Simulation summary

orthorhombic AgCa2Sr (Cmcm) / r2SCAN meta-GGA / current spin polarisation (positive for majority spin): 11 % / minimum directional plasma frequency: 3.03 eV / plasma frequency maximized over polarization directions: 3.52 eV / ρλ figure of merit: 20.6 10⁻¹⁶ Ω m² / ρλ figure of merit along the optimum axis: 17.9 10⁻¹⁶ Ω m² / ρ × λ (worst-case axis): 23.0 10⁻¹⁶ Ω m²
Al2SbP (I-42d) / HSEsol / average volume per atom: 24.1 Å3/atom
tetragonal BiCaIn2 (P4/mmm) / r2SCAN+rVV10 / compression modulus: 42 GPa
tetragonal Ir5Ta (P4/mmm) / Meep, on r2SCAN+rVV10 / contrast for dense lines and spaces on the mask: 91.4 % / mask-induced best-focus difference between two pitches: 12.1 nm
cubic Br6Cs2MoNa (Fm-3m) / r2SCAN+U+rVV10 / E_form: -1.59 eV atom⁻¹
tetragonal Cr2GaMn3 (P4/mmm), (103) slab / r2SCAN meta-GGA / surface energy γ: 1.43 J m-2
orthorhombic BaF4Zn (Cmc2_1) / r2SCAN meta-GGA / ρ_calc: 5.21 g cm⁻³ / energy above the convex hull of competing phases: 2 meV atom⁻¹ / cohesive energy of the solid: 4.58 eV atom⁻¹
tetragonal CuMg30MnO32 (P4/mmm) / Boltzmann equation in r2SCAN+U (remark: without scattering by spins) / ratio of κph along the most conductive direction to that along the least conductive (300 K, Boltzmann equation, r²SCAN+U): 1.12 / smallest principal value of the r2SCAN+U lattice thermal conductivity tensor at room temperature: 24.8 W/mK / Tr(κph)/3 at room temperature from the phonon Boltzmann equation at the r2SCAN+U level: 25.82 W/mK
trigonal BaCu2S4Sn (P3_121), temperature: 900, bands: hse06, carriers: holes, doping: 19 / perturbation theory (r2SCAN) / electronic relative permittivity εel provided to AMSET: 7.9
rhombohedral NiO3Ti (R3c) / r2SCAN+U / ρ_calc: 5.08 g cm⁻³ / energy above the convex hull of competing phases: 10 meV atom⁻¹; vs experiment: NiO3Ti (hexagonal, R-3): density 5 g/cm³ (298 K)
Pt3Cd2 (I4/mmm) / r2SCAN meta-GGA / ρ_calc: 16.20 g cm⁻³ / energy above the convex hull of competing phases: 32 meV atom⁻¹ / cohesive energy of the solid: 4.14 eV atom⁻¹ / Fermi-level density of states: 0.38 per eV per atom
Sr2YTaO6 (Fm-3m) / r2SCAN meta-GGA / compression modulus: 153 GPa
tetragonal Cu7Ga3Li2 (I4/mmm) / anisotropic Eliashberg theory in r2SCAN / anisotropic Migdal–Eliashberg critical temperature Tc calculated with r²SCAN: 0.1 K
tetragonal CrO6SbTi (P4_2nm) / r2SCAN+U / compression modulus: 224 GPa
CsGaS2-mC16 (C2/c) / HSE06 hybrid DFT / theoretical band gap Eg: 4.42 eV
rhombohedral AlBBaO4 (R3) / HSE06 hybrid DFT / theoretical smallest direct gap: 6.10 eV
gamma-Zn3(PO4)2 (P21/c) / r2SCAN meta-GGA / κL along the highest-κ direction at room temperature (r2SCAN, BTE): 1.63 W/mK
stannite CuZn2InS4 (I-42m) / r2SCAN meta-GGA / lattice thermal conductivity along the a axis at room temperature from the Boltzmann transport equation with r2SCAN: 13.61 W/mK / κ_lat,b (300 K, BTE, r2SCAN): 13.61 W/mK / c-axis lattice thermal conductivity at room temperature from the Boltzmann transport equation with r2SCAN: 13.44 W/mK / Λ at κ_cum/κL = 0.5 (r2SCAN phonon BTE, 300 K): 233.9 nm / mean κ_lat at room temperature with no phonon–isotope scattering (r2SCAN phonon BTE): 13.74 W/mK / τ_4ph⁻¹/τ_tot⁻¹ for heat-carrying modes (r2SCAN-BTE, T = 300 K): 17.2 %
NiSeO4 (Cmcm) / HSE06 hybrid DFT / mean free path above which phonons carry half of the heat at room temperature (Boltzmann transport, HSE06): 27.7 nm / 4-phonon scattering normalised by total scattering for heat-transporting modes at room temperature (phonon Boltzmann equation, HSE06 hybrid DFT): 5.2 %
orthorhombic S3Zr2 (Fddd) / r2SCAN meta-GGA / average volume per atom: 20.5 Å3/atom
orthorhombic GeO8Ti3 (Cmmm) / r2SCANh, of the electrons alone, at long wavelengths / birefringence: 0.205 / index of refraction: 2.393
tetragonal Ca2O7Si2Zn (P-42_1m) / DD-RSH-CAM with spin-orbit coupling / offset of the lowest direct gap above the band gap calculated with DD-RSH-CAM: 0.41 eV
tetragonal Co2FeMn (P4/mmm) / r2SCAN, for the best-conducting or the mean polarisation (remark: above a zero of ε1 at 1.03 eV that is too damped to count) / energy of the first plasmon for the polarisation of highest conductivity or averaged over polarisations: 7.41 eV
GeSb2Te4 (R3m) / Meep, on r2SCAN+rVV10 with the gap of HSE06 / wire-grid polarizer extinction ratio at 193 nm: 12.9 dB / transmission of the wire grid at 193 nm: 24 %
tetragonal Hg2P4SiSn (I-4) / r2SCANh / theoretical band gap Eg: 1.29 eV
monoclinic C5Ni3Pr4 (C2/m) / r2SCAN meta-GGA / E_form: -0.31 eV atom⁻¹
body-centered cubic V / r2SCAN+rVV10 / E_form: 0.00 eV atom⁻¹
hexagonal Al3AuTa2 (P6_3/mmc) / r2SCAN meta-GGA / average volume per atom: 15.8 Å3/atom
monoclinic Hf2N4Zr3 (C2/m) / r2SCAN meta-GGA / resistivity ρ at 300 K: 43.8 uOhm cm
monoclinic BiO6SbW (C2) / HSE06 hybrid DFT / E_form: -1.64 eV atom⁻¹
tetragonal As2CsRh2 (I4/mmm) / G0W0@r2SCAN / G0W0 electron lifetime at 2 eV: 3.2 fs / inelastic mean free path of electrons at 2 eV from one-shot GW: 1.4 nm / inelastic mean free path of electrons at 5 eV from one-shot GW: 1.44 nm / τh at 2 eV (G₀W₀): 7.5 fs / inelastic scattering length of holes at 2 eV in the G0W0 approximation: 2.3 nm
monoclinic Cu3In3O8 (P2_1/c) / r2SCAN+rVV10 / largest site-resolved magnetic moment: 0.55 μB / net magnetization: 0.00 T / energy of the lowest non-ferromagnetic order relative to the ferromagnetic state: -33 meV per magnetic atom